wolframite-type ScNbO4 [P2/c], under biaxial strain of -2% in the (001) plane by DFT-PBEsol → electron effective mass m* 1.77 mₑ
Ba2SnZrO6 [P4/mmm] by DFT-PBE → electron effective mass m* 0.31 mₑ
Sc2InN3 [P-3m1], +1% [0001] uniaxial strain by DFT-PBE → electron effective mass m* 0.52 mₑ
Na2AgSbBr6 [Fm-3m] by DFT-PBEsol → electron effective mass m* 0.26 mₑ